Calculations on Li₄Au₂GaPb in R3m ((101̄0) in-plane biaxial strain of -3%, no out-of-plane cell relaxation) with PBE yield a DOS near EF (about ±0.2 eV) of 0.274 states/eV per atom, an elastic strain energy of 13.69 meV atom⁻¹ and an avg. in-plane stress (+ = tension) of -4.390 GPa.
Calculations on WRuO₄ in Cmmm with r2SCAN yield a DOS near EF (about ±0.2 eV) of 0.400 states/eV per atom.
With PBEsol, we obtain for platinum digermanide in Pnnm (+4.5% [010]/[100] shear strain) a DOS near EF (about ±0.2 eV) of 0.366 states/eV per atom.
With PBE, we obtain for NbMoN₂ in P3̄m1 a DOS near EF (about ±0.2 eV) of 0.405 states/eV per atom.
Calculations on CaCu5-type YCu5 in P6/mmm (-1.5% biaxial strain in the (0001) plane, other dimensions held) with optB88-vdW (remark: doubtful: the average over energy may be far from the value at the Fermi level itself, and can even change the other way) yield a DOS near EF (about ±0.2 eV) of 0.513 states/eV per atom.
With r2SCAN, we obtain for LiAg₂Tl in I4/mmm a DOS near EF (about ±0.2 eV) of 0.302 states/eV per atom.
With LDA (VWN), we obtain for LiSnBi in F4̄3m a DOS near EF (about ±0.2 eV) of 0.353 states/eV per atom and a Fermi velocity averaged over the Fermi surface of 5.952 10⁵ m/s.
Calculations on NbW₃ in Fm3̄m with r2SCAN yield a DOS near EF (about ±0.2 eV) of 0.391 states/eV per atom and a Fermi velocity averaged over the Fermi surface of 7.876 10⁵ m/s.
With r2SCAN, we obtain for L12-ordered Au₃Cu (remark: doubtful) a DOS near EF (about ±0.2 eV) of 0.248 states/eV per atom.
Calculations on Pd in Fm-3m with r2SCAN yield a DOS near EF (about ±0.2 eV) of 2.014 states/eV per atom and a Fermi velocity averaged over the Fermi surface of 2.976 10⁵ m/s.
With PBE, we obtain for IrPdSi₂ in Pmn2₁ ((001) plane strained biaxially by +3%) a DOS near EF (about ±0.2 eV) of 0.195 states/eV per atom, an elastic strain energy of 23.85 meV atom⁻¹ and an avg. in-plane stress (+ = tension) of 8.286 GPa.
Calculations on BaSrV2O6 in P-6m2 (spins ferromagnetic) with r2SCAN (remark: doubtful) yield a DOS near EF (about ±0.2 eV) of 0.261 states/eV per atom and a spin polarisation of the electronic states near the Fermi level of 54.86 %.
With PBE, we obtain for NiCu₄ in C2/m ((001) in-plane biaxial strain of +3%, no out-of-plane cell relaxation) a DOS near EF (about ±0.2 eV) of 0.502 states/eV per atom and an avg. in-plane stress (+ = tension) of 8.413 GPa.
With r2SCAN, we obtain for ordered Mg₀.₅Hg₀.₅S in P4/mmm a DOS near EF (about ±0.2 eV) of 0.190 states/eV per atom, a Fermi velocity averaged over the Fermi surface of 5.129 10⁵ m/s, a Hill shear modulus of 30.36 GPa, a Hill Young's modulus EH of 80.75 GPa, a single-crystal elastic constant C11 of 129.5 GPa and a single-crystal elastic constant C12 of 47.19 GPa.
Calculations on VW₃MoC₄N in Cm with SCAN yield a DOS near EF (about ±0.2 eV) of 0.153 states/eV per atom.
With vdW-DF-C09, we obtain for Mn₃CuAu₂Sn₂ in Amm2 (+2% uniaxial deformation along [100], cell otherwise fixed) a DOS near EF (about ±0.2 eV) of 0.744 states/eV per atom, a spin polarisation of the electronic states near the Fermi level of -33.23 %, a largest atomic spin magnetic moment of 3.263 μ_B, an elastic strain energy of 3.795 meV atom⁻¹ and a uniaxial stress σ (positive in tension) of 3.102 GPa.
With PBEsol, we obtain for TiCrCSi in R3m (in the unit cell of TiMoCSi) a DOS near EF (about ±0.2 eV) of 0.898 states/eV per atom and a Fermi velocity averaged over the Fermi surface of 2.398 10⁵ m/s.
With LAK, we obtain for Fe₄Co₃Pt in P4/mmm a DOS near EF (about ±0.2 eV) of 0.395 states/eV per atom, a spin polarisation of the electronic states near the Fermi level of -39.52 % and a largest atomic spin magnetic moment of 3.199 μ_B.
Calculations on MgIn₃ in Pm3̄m with PBE yield a DOS near EF (about ±0.2 eV) of 0.414 states/eV per atom, a Fermi velocity averaged over the Fermi surface of 12.30 10⁵ m/s, a Drude ħω_p (rms average over x, y and z) of 8.451 eV and an orientation-averaged ρλ product of 9.765 10⁻¹⁶ Ω m².
Calculations on Ge2SiC in P-4m2 (-1% biaxial strain in the (001) plane) with PBEsol yield a DOS near EF (about ±0.2 eV) of 0.080 states/eV per atom, an elastic strain energy of 2.486 meV atom⁻¹ and an avg. in-plane stress (+ = tension) of -2.191 GPa.
Calculations on Hf₂Zr₂C₃N in R3̄m ((0001) plane strained biaxially by -2.4%) with LAK yield a DOS near EF (about ±0.2 eV) of 0.145 states/eV per atom.
Calculations on CaCu₃Zn₂ in Cmmm ((010) plane strained biaxially by -3%) with PBEsol yield a DOS near EF (about ±0.2 eV) of 0.444 states/eV per atom.
Calculations on W₂Mo₅ in C2/m (2.5 GPa) with r2SCAN yield a DOS near EF (about ±0.2 eV) of 0.524 states/eV per atom.
With LDA, we obtain for CrRbO₂ in R3̄m (10 GPa) a DOS near EF (about ±0.2 eV) of 0.335 states/eV per atom, a Fermi velocity averaged over the Fermi surface of 2.215 10⁵ m/s, a spin polarisation of the electronic states near the Fermi level of 60.49 % and a largest atomic spin magnetic moment of 2.680 μ_B.
With r2SCAN, we obtain for ZrHfInC in P6̄m2 (in the unit cell of ZrTiInC) a DOS near EF (about ±0.2 eV) of 0.250 states/eV per atom.
Calculations on Heusler Ni2MgIn in Fm-3m with PBE yield a DOS near EF (about ±0.2 eV) of 0.611 states/eV per atom, a Fermi velocity averaged over the Fermi surface of 5.685 10⁵ m/s, a Drude ħω_p (rms average over x, y and z) of 6.459 eV and an orientation-averaged ρλ product of 7.681 10⁻¹⁶ Ω m².
With PBE, we obtain for CrMn₂AlN in P4/mmm (in the unit cell of CrMn₂GaN) a DOS near EF (about ±0.2 eV) of 0.872 states/eV per atom, a spin polarisation of the electronic states near the Fermi level of -7.03 % and a largest atomic spin magnetic moment of 1.709 μ_B.
With LAK, we obtain for HfTa₃ in Cmmm (uniaxial strain ε = -3% along [001]) a DOS near EF (about ±0.2 eV) of 1.310 states/eV per atom.
Calculations on NbWSSe₃ in P3m1 with r2SCAN yield a DOS near EF (about ±0.2 eV) of 0.470 states/eV per atom.
With WC, we obtain for hcp Sn in P63/mmc a DOS near EF (about ±0.2 eV) of 0.503 states/eV per atom.
With LDA, we obtain for AuNi3 in Pmmm a DOS near EF (about ±0.2 eV) of 1.517 states/eV per atom, a Fermi velocity averaged over the Fermi surface of 2.008 10⁵ m/s, a spin polarisation of the electronic states near the Fermi level of -72.30 % and a largest atomic spin magnetic moment of 0.542 μ_B.
Calculations on YScBN3 in I4mm with optB86b-vdW yield a DOS near EF (about ±0.2 eV) of 0.041 states/eV per atom.